Computed values

α-cristobalite SiO2(101) with 4.9 single silanols per nm², reaction O-Hf(NEtMe)3* + MeOH → O-Hf(NEtMe)2(OMe)* + HNEtMe (co-reactant's ligand exchange; following O-H* + Hf(NEtMe)4 → O-Hf(NEtMe)3* + HNEtMe; the grafted Hf is bonded to one O and one OH of the surface), 1.63 nm² cell
functional: RPBE//r2SCAN+rVV10
remark: r2SCAN+rVV10 missed its lab check on barriers; a barrierless path may exist
activation energy with respect to the adsorbed reactant: 0.18 eV
transition-state energy relative to the separated reactants: 0.10 eV
reverse barrier from the adsorbed products: 0.47 eV
overall energy barrier including desorption (largest rise from any state to a later one): 0.18 eV

OH-terminated monoclinic HfO₂(1̄11) (2.3 terminal and 2.3 bridging OH nm⁻²), reaction O-H* + HfCl4 → O-HfCl3* + HCl, supercell area of 1.31 nm²
functional: rev-vdW-DF2//r2SCAN+rVV10
remark: not checked against measurements
reaction energy before product desorption, relative to the separated reactants: -1.97 eV
reaction energy from the separated reactants to the separated products: -1.37 eV
ΔE_des (gaseous product): 0.61 eV

low-density amorphous InGaZnO₄ (5.53 g/cm³), In atom (bonded to 6 O; 2.57 Å from the defect) at interstitial H (charge +1; as a hydroxyl; nearest metals In at 2.6 Å, In at 2.6 Å, Zn at 2.8 Å, Ga at 3.0 Å and Ga at 3.0 Å)
functional: LAK on r2SCAN geometries
remark: such values missed their lab check, which had only other elements; a learned potential made the glass
C_Q(¹¹⁵In): -107 MHz

Al(N(CH₃)₂)Cl₂ adsorbate on RhAl(110) with mixed Al/Rh termination
functional: rev-vdW-DF2
minimum adsorbate–surface Al–Rh distance: 2.47 Å
nearest-neighbor distance from adsorbate Al to surface Al: 2.81 Å
minimum adsorbate–surface N–Al distance: 2.03 Å
minimum adsorbate–surface Cl–Rh distance: 2.60 Å
Al–N bond length in the adsorbate: 1.96 Å
C–N bond length in the adsorbate: 1.48 Å

gas-phase dissociation Si(OMe)3(StBu)⁺ → Si(OMe)2(StBu) + OCH3⁺ (rearranged)
functional: ωB97M-V//ωB97X-D3(BJ)
remark: not checked against measurements
dissociation energy D_0: 4.11 eV

clean (111) surface of copper, surface Cu atom (bonded to 9 Cu, and to F of the adsorbate; level with the adsorbate-free surface's top heavy atom; one of 4 alike) beside reacted F2 (split into 2 × F (on Cu)), θ = 1.14 nm⁻²
functional: r2SCAN ΔSCF on r2SCAN+rVV10 geometries
remark: its lab check passed, but had no case like this; other products may be lower
EB(Cu 2p3/2) (EF = 0, calibrated to one experimental line): 932.35 eV
Cu 2p3/2 chemical shift referenced to the substrate's own Cu 2p3/2 line: -0.45 eV
initial-state part of BE(Cu 2p3/2) − BE(substrate Cu 2p3/2): -0.51 eV
final-state component of the Cu 2p3/2 CLS (referenced to the substrate line): 0.06 eV

CF₂ on Ru(0001) precovered with 0.25 ML O in hcp sites, (2×2) cell, coverage 0.99 per nm², reacted: split into CF (on Ru) and F (on Ru), 1 C-F bond opened
functional: r2SCAN+rVV10
remark: not checked against measurements; other products may be lower
reactive adsorption energy relative to the gas-phase molecule (negative = exothermic): -3.49 eV

Si(100) (2×1) reconstructed surface with every dimer atom capped by one Cl, tricarbonyl(2,3-dimethylbutadiene)ruthenium adsorbed, supercell area of 1.18 nm²
functional: transition-state theory on r2SCAN+rVV10
remark: not checked against measurements
log10 of the molecular desorption rate constant in s⁻¹ at 150 °C: 12.7

bare anatase TiO2(001), etch step *Ti + *OH + HF(g) → *Ti-F + H2O(g) (HF turning OH into H2O; once the site has reacted with 1 HF), 1.28 nm² cell
functional: rev-vdW-DF2//r2SCAN+rVV10
remark: not checked against measurements
reaction energy from the separated reactants to the separated products: 0.34 eV
minimum ΔE_rxn over the sites sampled (separated reactants → separated products): -0.23 eV

orthorhombic Hf₀.₅Zr₀.₅O₂ film between (001)-oriented tungsten electrodes, O atom (bonded to 2 Zr at 2.10 to 2.13 Å and 2 Hf at 2.15 to 2.35 Å; 4.4 Å into the orthorhombic Hf0.5Zr0.5O2 from the electrode's outer plane that the polarization points away from) in a stack
functional: LAK ΔSCF on r2SCAN geometries
remark: atoms' shifts narrowly missed their lab check; one small model of the interface; the oxide's binding energies are probably too high
EB(O 1s) relative to EF, calibrated to one measured peak: 531.59 eV

the gas-phase reaction Si(NMe2)(OMe)3 → Si(OMe)3 + NMe2
functional: a collision-limit estimate on r2SCAN-D4//PBE0-D3(BJ)
remark: not checked against measurements
maximum possible log10 k∞ at 200 °C, k∞ in s⁻¹: -23.1
maximum possible log10 k∞ at 300 °C, k∞ in s⁻¹: -15.6
maximum possible log10 k∞ at 400 °C, k∞ in s⁻¹: -10.4

La in place of Hf paired with a vacancy of O at the 180° domain wall on (010) in polar orthorhombic (Pca21) HfO2, with the tetragonal pattern reversed and the polar layers in register, which is locally Pbca, charge +1, defect at (0, 0, 0) and (-0.25, -0.25, 0.25) of the non-polar parent's cell, 3-fold O site, one defect per 53 Å² of wall
functional: HSE06 on r2SCAN+rVV10 geometries
remark: not checked against measurements; uncorrected for its images' field, which can attract the wall
binding energy between defect and domain wall, Eb > 0 for attraction: 0.031 eV
abs(ΔE) between the two domains: 0.002 eV